{"compound": "AuSCl", "space_group": "P-1", "method": "HSE06+D3(BJ)", "calculated smallest direct gap [eV]": 1.405}
{"compound": "BaCaNi intermetallic", "space_group": "P21/m", "method": "HSE06", "calculated electronic band gap [eV]": 0.00}
{"compound": "scandium molybdenum nitride (ScMoN3)", "space_group": "Ama2", "system": "+3% biaxial strain in the (100) plane", "method": "HSE06", "calculated electronic band gap [eV]": 1.76}
{"compound": "AlB2-type ZrB2", "space_group": "P6/mmm", "system": "-1% biaxial strain in the (10-10) plane", "method": "MS1", "density of states within about 0.2 eV of the Fermi energy [states/eV per atom]": 0.100, "elastic strain energy [meV atom⁻¹]": 4.127, "mean biaxial stress (tension positive) [GPa]": -6.294}
{"compound": "Ga2AlP2As", "space_group": "Cm", "system": "+0.8% uniaxial strain along [100]", "method": "GFN1-xTB (tight binding)", "elastic strain energy [meV atom⁻¹]": 0.423, "uniaxial tensile stress (negative in compression) [GPa]": 0.758}
{"compound": "zinc-blende AlP", "space_group": "F-43m", "system": "+1.2% uniaxial strain along [111]", "method": "LDA", "static k value": 10.5, "experiment": "unstrained AlP (F-43m): static permittivity 9.8 (300 K)"}
{"compound": "NaK3ZrSe4", "space_group": "P-43m", "method": "r2SCAN", "m_e* [m₀]": 0.92}
{"compound": "MgCu2SnSe4", "space_group": "I-4", "system": "+4.5% shear strain between [110] and [001]", "method": "B3LYP", "calculated electronic band gap [eV]": 1.17}
{"compound": "Ga2S2Te", "space_group": "I41md", "system": "+3% uniaxial strain along [100], other dimensions held", "method": "GLLB-SC", "calculated smallest direct gap [eV]": 3.423}
{"compound": "gold silver chloride (AuAgCl6)", "space_group": "R-3", "system": "-1.5% biaxial strain in the (0001) plane", "method": "PBEsol", "mean atomic volume [Å³/atom]": 23.2}
{"compound": "rubidium potassium sulfide (RbKS5)", "space_group": "Cm", "method": "AM05+SOC", "calculated electronic band gap [eV]": 1.56}
{"compound": "AuCdCuZn intermetallic", "space_group": "F-43m", "method": "MS2", "formation energy per atom [eV atom⁻¹]": -0.09}